Calculations on a germanium-for-zirconium substitution adjacent to a scandium-for-zirconium substitution in monoclinic zirconia (P2₁/c, #14) (charge 0, spin 1/2, about C1 symmetry, nucleus: Zr with 7 O at 2.04 to 2.33 Å, 2.17 Å from the atom with the most spin) with PBEsol on HSE06 geometries (remark: a lower, rearranged state exists) yield an e²qQ/h (⁹¹Zr) of -36.2 MHz and a ∫(ρ↑ − ρ↓) dV over the atom's Voronoi cell of -0.012 electrons.
With DFT (PBEsol), we obtain for a (001)-oriented BaTiO₃/BaSnO₃ perovskite superlattice (2 and 2 cation planes in turn, stress-free, space group Amm2, pseudocubic axes a ≤ b) (remark: not checked against measurements; its symmetry isn't settled) a lattice parameter a of 4.088 Å, a b-axis length of 4.088 Å, a c-axis lattice constant of 4.020 Å, a Vf.u. of 67.18 Å^3, an average M–X–M angle between connected octahedra of 175.1 deg and a max(abs(α − 90°), abs(β − 90°), abs(γ − 90°)) of 0.2 deg.
With HSE06 on r2SCAN geometries, we obtain for an O atom (bonded to 3 In and 1 Ga at 1.87 to 2.38 Å) in amorphous In-Ga mixed oxide with a molar In-to-Ga ratio of 3:1 (defect-free, quenched sample 8) (remark: such values missed their lab check; a learned potential made the glass) a ¹⁷O quadrupolar coupling constant C_Q of 4.50 MHz.
With rev-vdW-DF2, we obtain for H₂O on the Ir(211) surface at a hexafluoroacetylacetonate precoverage of 1.6 nm⁻² (1.82 nm² cell, hfac: hexafluoroacetylacetonate) (remark: this method missed its lab check on clean surfaces; the clean surface's cell may differ in width) an adsorption energy difference from the bare surface (positive if weaker) of -0.42 eV.
Calculations on interstitial gold in rutile germanium dioxide (P4₂/mnm, #136) (in the lowest form on its migration path) with DFT (PBEsol) (remark: not checked against measurements) yield an algebraically smallest eigenvalue of Pij, the elastic dipole tensor, in the +1 charge state with EF at the valence-band edge (positive if the crystal expands) of 29.6 eV, an intermediate principal value of the elastic dipole tensor (positive = expansive) for charge state +1, Fermi level at the VBM of 37.5 eV and a maximum eigenvalue of the elastic dipole tensor Pij for q = +1 and EF = E_VBM (positive = expansive) of 38.2 eV.
Calculations on the gas-phase protolysis MoO2(acac)2 + HN(CH3)2 → MoO2(N(CH3)2)(acac) + Hacac (Hacac: acetylacetone (enol), acac: acetylacetonate) with PBE0-D3(BJ)//ωB97X-D3(BJ) (remark: the same calculation in ωB97M-V missed its lab check on transition metals' reaction enthalpies) yield a H(products) − H(reactants) at 298 K of 33.5 kJ/mol.
With HSE06 hybrid DFT, we obtain for S on O's site next to Sc on Hf's site in monoclinic HfO2 (P21/c) (in its lowest form at each charge) (remark: not checked against measurements) a Fermi level above EV at which the stable charge state changes between +1 and -1, for a hydrostatic volume change of -1.5% of 2.370 eV, a Fermi level above EV at which the stable charge state changes between +1 and -1, for a hydrostatic volume change of +1.5% of 2.371 eV, a Fermi level above EV at which the stable charge state changes between +1 and -1, with -2% biaxial strain in the (001) plane of 2.502 eV, a Fermi level above EV at which the stable charge state changes between +1 and -1, with +2% biaxial strain in the (001) plane of 2.300 eV, a thermodynamic transition level ε(+1/-1) relative to the valence band maximum, uniaxial stress along [100] giving -1% strain of 2.381 eV and a thermodynamic transition level ε(+1/-1) relative to the valence band maximum, uniaxial stress along [100] giving +1% strain of 2.364 eV.
Calculations on an N atom (in a molecule with no bond to the surface; bonded to 2 C and Ta; N-C 1.44 to 1.45 Å, N-Ta 2.04 Å; one of 4 alike) of intact adsorbed Ta(NMe2)5 on Si(100)-(2×1) with two H atoms per dimer, one at each end (coverage 0.85 per nm²) with r2SCAN ΔSCF on r2SCAN+rVV10 geometries (remark: its lab check passed, but had no case like this) yield a N 1s binding energy (referenced to the vacuum level of the adsorbate-free surface, calibrated to one measured line) of 401.94 eV.
With G0W0@ωB97X-D3(BJ)//ωB97X-D3(BJ), we obtain for gaseous Mo(cod)(CO)4 (name: tetracarbonyl(1,5-cyclooctadiene)molybdenum) (remark: not checked against measurements) a binding energy of occupied level 1, counted from the highest, with levels of like energy grouped of 7.2 eV, a binding energy of occupied level 2, counted from the highest, with levels of like energy grouped of 7.7 eV, a binding energy of occupied level 3, counted from the highest, with levels of like energy grouped of 10.0 eV, a binding energy of occupied level 4, counted from the highest, with levels of like energy grouped of 11.9 eV, a binding energy of occupied level 5, counted from the highest, with levels of like energy grouped of 12.4 eV and a binding energy of occupied level 6, counted from the highest, with levels of like energy grouped of 12.8 eV.
With r2SCAN meta-GGA, we obtain for tetragonal (P42/nmc) Hf₀.₅Zr₀.₅O₂ co-doped with 3.12 at.% Si and 3.12 at.% Ce (cation basis) (stress-free, one quasi-random Hf15Zr15SiCeO64 cell) (remark: not checked against measurements; the tetragonal cell is distorted, and is tetragonal only on average) a minimum pseudocubic lattice parameter of 5.086 Å, an intermediate-length cell edge in the pseudocubic setting of 5.087 Å and a largest pseudocubic lattice parameter of 5.239 Å.
Calculations on polar orthorhombic (Pca21) HfO2 with Sc on 6.25% of the cation sites and compensating vacancies on 1.56% of the O sites ((111) film at +3% biaxial strain, one quasi-random Hf30Sc2O63 cell, uniform polarization reversal with oxygen crossing the cation planes, through Pbcm) with DFT-LDA (remark: the same calculation in r2SCAN+rVV10 missed its lab check; real films switch at far lower fields) yield an ideal coercive field from the steepest point of the switching energy profile, forward of 20.7 MV/cm and an ideal coercive field from the steepest point of the switching energy profile, backward of 20.9 MV/cm.
With PBEsol on HSE06 geometries, we obtain for a chlorine-for-oxygen substitution adjacent to a magnesium-for-aluminum substitution in alpha-alumina (charge +1, spin 1/2, about C1 symmetry, nucleus: O with 3 Al at 1.85 to 1.96 Å and 1 Mg at 2.22 Å, 2.65 Å from the atom with the most spin) (remark: this charge is never the stable one) a ¹⁷O A_iso of -2.58 MHz, an axial component of the ¹⁷O hyperfine tensor, (A∥ − A_iso)/2 of -6.77 MHz, a ¹⁷O quadrupolar coupling constant CQ of 2.84 MHz and a ∫(ρ↑ − ρ↓) dV over the atom's Voronoi cell of 0.041 electrons.
Calculations on the reaction Hf(CH3)2Cp2(g) + SiH3CH3(g) → HfSi(s) + 2 CpH(g) + 1/2 C2H4(g) + 2 CH4(g) with RPBE//rev-vdW-DF2 (remark: this method missed its lab check, putting depositions too far uphill) yield a reaction energy (electronic) of -0.35 eV, a ΔrG at 200 °C, pi = 1 bar for every gas of -1.81 eV, a ΔrG at 300 °C, pi = 1 bar for every gas of -2.13 eV and a ΔrG at 400 °C, pi = 1 bar for every gas of -2.44 eV.
With HSE06 on r2SCAN geometries, we obtain for an O atom (bonded to 2 In, 1 Ga and 1 Zn; 2.73 Å from the defect) at an O vacancy holding one H (charge -1; as H on metal; the missing O was bonded to 1 In, 1 Ga and 2 Zn; nearest metals Ga at 1.7 Å, Zn at 1.9 Å, Zn at 1.9 Å, In at 2.6 Å and Ga at 3.2 Å) in amorphous multicomponent oxide with In, Ga and Zn cations in a mole ratio of 4:2:3 (remark: such values missed their lab check; a learned potential made the glass; metals trap two of the electrons, and in HSE06 such forms are almost never as stable as charge +1; the sign means little, as η is near 1) a ¹⁷O quadrupolar coupling constant C_Q of 2.84 MHz.
Calculations on the reaction MoO2(acac)2* → MoO2(CH3C(O)CC(CH3)O)(acac)* + H* on Mo(110) precovered with 24.0 B per nm² (1.75 nm² cell, acac: acetylacetonate) with rev-vdW-DF2 (remark: the barrier may be too high, as the path starts above the reactants' lowest state; the search may have missed a lower arrangement of the layer) yield a C–H distance in the transition state, breaking bond of 1.69 Å, a ν‡ (magnitude of the imaginary frequency, fixed slab) of 1171 cm⁻¹, a total net Bader charge of the adsorbed species in the TS geometry of -0.96 e and a ZPE(TS) − ZPE(reactant state) of -0.20 eV.
Calculations on grain boundary diffusion of Zn along the Σ5 (310)[001] symmetric tilt grain boundary in fcc Rh with RPBE (remark: the same calculation in r2SCAN missed its lab check) yield a ΔE for moving the solute from its most stable bulk Rh site to the segregation site (negative = downhill) of -0.14 eV.
Calculations on the ligand transfer F* + CH3COCl → Cl* + CH3COF, which hands Cl to a top Zn atom (originally bonded to 4 F and 1 O) on fluorine-passivated wurtzite ZnO(101̄0) with 11.9 fluorine atoms per nm² (1.34 nm² cell) with r2SCAN+rVV10 (remark: this method missed its lab check on barriers; a higher saddle may lie on the way; a more strongly bound state lies off this path; the barrier may be largely the molecule's release from another site; the surface is metastable, as it has a lower form) yield an effective activation energy Ea,eff (largest uphill climb from any state to a later one, desorption included) of 0.42 eV.
With r2SCAN+rVV10//rev-vdW-DF2, we obtain for the reaction Al(acac)Cl2* → Al(acac)Cl* + Cl* on Al/Cu-terminated η2-CuAl(001) (axes b < c < a) (acac: acetylacetonate) (remark: this method puts whole depositions too far uphill) a reaction energy at infinite separation of the adsorbed species of -0.25 eV.
Calculations on Al(CH3) adsorbed on Al-terminated Al3Ti(110) precovered with 5.7 Al(CH3) per nm² (1.4 nm² cell) with r2SCAN+rVV10//rev-vdW-DF2 (remark: the same calculation in rev-vdW-DF2 missed its lab check on clean surfaces; the layer has a lower arrangement that the search missed; the search may have missed a lower arrangement of the layer) yield a formation energy E_f with respect to solid aluminum and gaseous CH₄ and H₂ of 0.30 eV and an adsorption energy difference from the bare surface (positive if weaker) of 0.29 eV.
Calculations on a Si atom (bonded to 3 O at 1.63 to 1.65 Å and 1 N at 1.69 Å; bonded to the added N; 2.9 Å into the amorphous SiO2 from the electrode's outer plane) at interstitial N (2.0 Å into the amorphous SiO2 from the electrode's outer plane) in a stack of amorphous SiO₂ film with TaN(001) top and bottom electrodes and 4.0 × 10¹⁴ cm⁻² of extra oxygen with r2SCAN ΔSCF (remark: atoms' shifts narrowly missed their lab check; one small model of the interface; atoms move off their sites; the oxide's binding energies are probably too high) yield a Fermi-level-referenced Si 2p binding energy (calibrated with one measured line) of 101.97 eV.
Calculations on the first transition state in the aqueous cleavage of the Si-N bond of Si(OSiH3)3-NHSiH3 (a cluster model of silicon oxynitride) by F⁻ with NH4⁺ (3 further explicit waters, etchant at 1 mol/L, its parts already together, associative path; at this point: Si-F forms) with ωB97M-V/SMD//B3LYP-D4 yield a Wiberg bond index of the Si–N bond to the leaving group of 0.76, an IAO-derived charge of the silicon center of 1.85 e, an IAO partial charge of the leaving nitrogen atom of -1.17 e and a Wiberg bond order of the Si–F bond being formed of 0.16.
Calculations on the reaction MoH2Cp2* → MoH2(cyclo[CCHCHCHCH])(Cp)* + H* on Si-terminated tetragonal MoSi2(112) precovered with 6.1 Cl per nm² (1.65 nm² cell) with harmonic transition-state theory on rev-vdW-DF2 (remark: this method missed its lab check on clean surfaces' barriers; the surface itself rearranges; the layer rearranges into a higher form than its reference, and a lower one may exist; the search may have missed a lower arrangement of the layer; may include a further rebuilding of the surface; may be too fast, as any rise to the separated fragments isn't counted) yield a log10 of the reactive sticking coefficient at 300 °C, neglecting site blocking by the layer of -12.3.
With PBEsol on r2SCAN geometries, we obtain for a hafnium-for-silicon substitution in dinickel silicide (Ni₂Si) (Pnma, #62) (rich limits set by the pure elements or spontaneous vacancies, ignoring other compounds) (remark: not checked against measurements) a Hf impurity formation energy in the Ni-rich limit, referenced to bulk Hf of -0.69 eV and a Hf impurity formation energy in the Si-rich limit, referenced to bulk Hf of 1.18 eV.
Calculations on V solute in molybdenum phosphide (MoP) (P6̄m2, #187) (rich limits set by the pure elements or spontaneous vacancies, ignoring other compounds) with optB86b-vdW on r2SCAN geometries (remark: not checked against measurements) yield an equilibrium interstitial diffusion activation energy Q in the Mo-rich limit, measured from its lowest-energy site of 6.12 eV and an equilibrium interstitial diffusion activation energy Q in the P-rich limit, measured from its lowest-energy site of 7.49 eV.
With RPBE, we obtain for interstitial H at the coincidence interface of Si-terminated NiSi2(111) with O-terminated α-quartz SiO2(0001) (one solute atom per 0.88 nm², matched at 7:4 surface cells, rotated by 19.1°, SiO2 strained by 2.4% and 2.4%) (remark: the same calculation in r2SCAN missed its lab check; an idealized interface, with no sites tried inside the SiO2; the partner has distorted; the conductor would break within itself first; the bare oxygen-rich face may have a lower form) a Rice-Wang embrittlement energy per solute atom, signed negative for embrittlers and positive for cohesion enhancers, solute ending up on the NiSi₂ fracture surface of -0.31 eV.
Calculations on a vanadium-for-silicon substitution in disilicon dinitride oxide (Si₂N₂O) (Cmc2₁, #36) (charge -1, spin 1, about C1 symmetry, nucleus: V with 1 O at 1.81 Å and 3 N at 1.92 to 1.95 Å, part of the defect and with the most spin) with HSE06 hybrid DFT (remark: transition-metal guests' couplings missed their lab check; the orbital term is left out, and may be large) yield an A_iso(⁵¹V) of -98.3 MHz and a vanadium-51 axial hyperfine parameter b (with A∥ = a + 2b) of -28.5 MHz.
With r2SCAN meta-GGA, we obtain for a chromium-for-tantalum substitution in tantalum disilicide (TaSi₂) (P6₂22, #180) (rich limits set by the pure elements or spontaneous vacancies, ignoring other compounds) (remark: not checked against measurements) a Cr impurity formation energy in the Ta-rich limit, referenced to bulk Cr of 1.35 eV and a Cr impurity formation energy in the Si-rich limit, referenced to bulk Cr of -0.03 eV.
With HSE06 on r2SCAN geometries, we obtain for an O atom (of a hydroxyl; neighbours Zn at 2.03 Å (which has 3 O), Zn at 2.10 Å (3 O), Zn at 2.10 Å (4 O); H at 1.010 Å; 1.01 Å from the defect) at interstitial H (charge -1; as a hydroxyl; nearest metals Zn at 2.5 Å, Ga at 2.7 Å, Zn at 2.7 Å, In at 2.9 Å and In at 2.9 Å) in amorphous In-Ga-Zn oxide (In:Ga:Zn = 2:1:3) (remark: such values missed their lab check; a learned potential made the glass; it may ionize in a larger cell; metals trap two of the electrons, and in HSE06 such forms are almost never as stable as charge +1; includes a lasting rearrangement of the glass) a ¹⁷O quadrupolar coupling constant C_Q of -4.73 MHz and an electric field gradient asymmetry parameter of 0.34.
Calculations on Hf on Y's site next to Si on Y's site in cubic Y2O3 (Ia-3) (charge 0, C1 symmetry, atom: the defect's Si, with 3 O and 3 Y as neighbours) with r2SCAN meta-GGA yield a largest principal self-force constant with all other atoms frozen of 30.7 eV/Å², a second-largest eigenvalue of the single-atom Hessian (all other atoms frozen) of 27.9 eV/Å² and a minimum principal value of the onsite force-constant tensor Φii (all other atoms clamped) of 21.6 eV/Å².
Calculations on the reaction 1/2 [RuCl2(CO)3]2(g) + H2O(g) → Ru(s) + CO2(g) + 2 CO(g) + 2 HCl(g) with r2SCAN+rVV10//rev-vdW-DF2 (remark: this method missed its lab check, putting depositions too far uphill) yield a reaction energy (electronic) of 2.73 eV, a ΔrG at 200 °C, pi = 1 bar for every gas of 0.13 eV, a ΔrG at 300 °C, pi = 1 bar for every gas of -0.35 eV and a ΔrG at 400 °C, pi = 1 bar for every gas of -0.82 eV.
Calculations on the reaction Si-O + HCl → Si-Cl + H-O of one molecule with one Si-O bond in amorphous SiOₓ with x = 1.5 (modelled as Si44O66) (at one 1.66 Å bond picked for a low transition state, with the attacked Si bonded to 3 O and 1 Si, and the leaving O to 2 Si at an angle of 121° to the bond) with r2SCAN+rVV10 (remark: this method missed its lab check on reaction energies; the glass is a bond-switching model) yield a Gibbs free energy of reaction at 25 °C with each gas at 1 bar of 0.81 eV, a Gibbs free energy of reaction at 400 °C with each gas at 1 bar of 1.37 eV and a Gibbs free energy of reaction at 900 °C with each gas at 1 bar of 2.07 eV.
With ωB97M-V//ωB97X-D3(BJ), we obtain for the gas-phase dissociative ionization e⁻ + LaEt2(OH) → LaEt2⁺ + OH + 2 e⁻ (remark: not checked against measurements) a thermochemical onset at 0 K of 10.02 eV.